## W2TiSiC4 (P3m1)
PBEsol results
remark: doubtful: the average over energy may be far from the value at the Fermi level itself, and can even change the other way
electronic density of states near the Fermi level (within about 0.4 eV): 0.409 states/eV per atom

## Pd2B (Pnnm), palladium-site tungsten, substitution level 1/16
PET-MAD-S 1.6 (machine-learned potential) results
substitutional energy: 2.1 eV

## BaLa3 (110) (P4/mmm), 7.9 Å thick layer
r²SCAN results
electronic density of states near the Fermi level (within about 0.2 eV): 1.661 states/eV per atom

## CaTa26C27 (Fm-3m)
r²SCAN results
electronic density of states near the Fermi level (within about 0.4 eV): 0.280 states/eV per atom

## LiAl3In2S4Se4 (P-4)
PBEsol results
volume per atom: 24 Å³ per atom

## YRu4As2P10 (P1)
PBEsol results
volume per atom: 16 Å³ per atom

## Hf6N5 (C2/m)
PBEsol results
remark: without LO-TO splitting
highest-frequency Γ mode without LO–TO splitting: 568 cm⁻¹

## IrCoGe4 (P4/mmm)
r²SCAN results
volume per atom: 16 Å³ per atom

## M-terbium orthotantalate (010), 10.9 Å thick layer
r²SCAN results
remark: doubtful: the cell isn't fully relaxed
largest on-site spin moment: 5.903 Bohr magnetons

## In3Ga2As3Sb2 (F222), gallium-site germanium, substitution level 1/6
HSE06 results
computed highest occupied to lowest unoccupied eigenvalue gap: 0.000 eV

## MgCuS2 (11-20) (P3m1), 7.6 Å thick layer
r²SCAN results
surface energy per unit area: 0.5 J m-2

## In3Al2PAs4 (100) (Imm2), 4.1 Å thick layer
r²SCAN results
computed Eg (direct): 2.112 eV